* In3GaAl2Sb6 (space group Pmm2, No. 25): SevenNet-0 (machine-learned potential) Debye temperature from elastic constants 170.1 K
* WPt2Ni2 (space group C2/m, No. 12): HSE06 Debye temperature from elastic constants 353.1 K
* K2Pb2Se3 (space group C2/m, No. 12): PBEsol Debye temperature from elastic constants 128.3 K
* Ba2Ag2SO3 (space group Fmmm, No. 69): MACE-MPA-0 (machine-learned potential) Debye temperature from elastic constants 273.9 K
* BaSr3S4 (space group P4/mmm, No. 123): LDA Debye temperature from elastic constants 316.7 K
* InGa3Ge4O14 (space group R-3m, No. 166): PBEsol Debye temperature from elastic constants 511.0 K
* BaSrMgMoO6 (space group F-43m, No. 216): MACE-MPA-0 (machine-learned potential) Debye temperature from elastic constants 502.7 K
* Mg2HgZnSe4 (space group P-4m2): BEEF-vdW Debye temperature from elastic constants 204.8 K
* La2Sn3SiSb2 (space group Fmmm): PBEsol Debye temperature from elastic constants 225.3 K
* BeZnSnSiP4 (space group I-4, No. 82): PBEsol Debye temperature from elastic constants 457.0 K
* RbAlSi (space group P-6m2): PBEsol Debye temperature from elastic constants 313.0 K
* GaTaO4 (space group C2/m, No. 12): PBEsol Debye temperature from elastic constants 444.8 K